Within r2SCAN, TaVRe2 [#225] is found to have an incompressibility of 295 GPa.
KAcTe2 [#194] was studied in r²SCAN+rVV10, where its incompressibility equals 26 GPa.
CaCu2Ga8 [#139] was studied in r2SCAN, where its incompressibility equals 77 GPa.
Hf4Be4AlGe3 [P-6m2] was studied in PBEsol, where its incompressibility equals 138 GPa.
Ta2Nb8O7 [P4/mmm] was studied in r2SCAN, where its incompressibility equals 240 GPa.
GeAsTe3 [#160] was studied in r²SCAN+rVV10, where its incompressibility equals 36 GPa.
Within r²SCAN+U, CrRhF6 [#149] is found to have an incompressibility of 104 GPa.
MgTi3O [P4/mmm] was studied in r2SCAN, where its incompressibility equals 119 GPa.